* SnPtS4 (P-4m2), +3% uniaxial strain along [001]: HSE06 calculated band-gap energy 2.29 eV
* C6H2Cl2O4 (P21/c): LDA calculated band-gap energy 0.98 eV
* FeCo3Pt2Ni2 (P-4m2), at 4 GPa: HSE06 calculated band-gap energy 0.00 eV
* Sn2As2Se5 (P-3m1): rev-vdW-DF2 (remark: doubtful: the gap is so narrow that the bands may be crossed or inverted) calculated band-gap energy 0.08 eV
* Sc2AlInS6 (Cm): r2SCAN+D3(BJ) (remark: doubtful: the cells may differ in a second way, such as a distortion that only some of them made, so their differences needn't come from the stated change) calculated band-gap energy 1.47 eV
* MgPb3Sn2Se6 (P3m1): PBE0 (remark: doubtful) calculated band-gap energy 0.86 eV
* Ta2NbSbO10 (Pm), +4.5% biaxial strain in the (010) plane, other dimensions held: PBEsol calculated band-gap energy 1.57 eV
* Hf2NbMo3 (R-3m), +2% biaxial strain in the (0001) plane: GW (G0W0@PBEsol) calculated band-gap energy 0.00 eV
* antiperovskite Ca3SnO (Pm-3m), +0.75% uniaxial strain along [111]: HSE06 (remark: doubtful) calculated band-gap energy 0.46 eV
* ScCuPb (P63mc): HSE12 calculated band-gap energy 0.00 eV
* Zr2VSSe5 (P3m1): r2SCAN+D3(BJ) calculated band-gap energy 0.00 eV
* C4H11NO2S (Pmn21), +3.38% shear strain between [100] and [001]: evGW0@r2SCAN calculated band-gap energy 9.33 eV
* InHfZr4N4 (Cm): BEEF-vdW calculated band-gap energy 0.00 eV
* Bi2Ge3O9 (P63/m), -3.6% biaxial strain in the (11-20) plane, other dimensions held: r2SCAN0 calculated band-gap energy 5.49 eV
* YAuOS (Cmme), on the lattice of LaAuOS: HSE06 calculated band-gap energy 1.27 eV
* HfTi2Cr2N5 (R3m), R3m order with 20% unlike pairs: PBEsol+DMFT calculated band-gap energy 0.00 eV
* Al4NP2As (Pm): LDA calculated band-gap energy 0.00 eV
* Kr (Im-3m): mTASK calculated band-gap energy 12.75 eV [lab value: Kr (solid, Fm-3m): band gap = 11.7 eV (from Wannier series limit, n=2 and 3 lines, optical exciton series)]
* Pb4CdS4Te (I4/m), -0.5% uniaxial strain along [100]: HSE06 calculated band-gap energy 1.24 eV
* Hf3Mn4Al (R-3m): rev-vdW-DF2 calculated band-gap energy 0.00 eV
* Ba2AsVN4 (P4mm), on the lattice of Ba2SbVN4: PBEsol calculated band-gap energy 0.00 eV
* Pb3CdS4 (P4/mmm): LDA calculated band-gap energy 0.00 eV
* NbCu7 (Fm-3m), on the lattice of CrCu7: HSE06 calculated band-gap energy 0.00 eV
* Fe2CoMn3 (P2/m), -1.5% biaxial strain in the (010) plane, other dimensions held: HSE06 calculated band-gap energy 0.00 eV
* CuGaTe2 (Pm), +0.8% biaxial strain in the (001) plane: LDA calculated band-gap energy 0.00 eV [lab value: unstrained CuGaTe2 (chalcopyrite, I-42d): band gap = 1.18 eV]
* In3Al5PAs7 (Pm): PBE0-1/3 calculated band-gap energy 3.10 eV
* Ag4SiGeS6 (P1), +2% uniaxial strain along [100], other dimensions held: PBEsol+D3 calculated band-gap energy 0.77 eV
* D022 TiAl3 (I4/mmm): r2SCAN+SOC calculated band-gap energy 0.00 eV [lab value: TiAl3 (phase not stated): band gap = 0 eV (metallic, no gap)]
* La3Sc3P2As3Sb (Cm): HSE06 calculated band-gap energy 0.00 eV
* PbAg2GeO4 (I222), at 16 GPa: SCAN calculated band-gap energy 0.87 eV
* Sc3Mn2Pd (P4/mmm): PBEsol+SOC calculated band-gap energy 0.00 eV
* Be2Cd3SSe4 (I-4m2), -1.5% biaxial strain in the (001) plane: HSE06 calculated band-gap energy 1.94 eV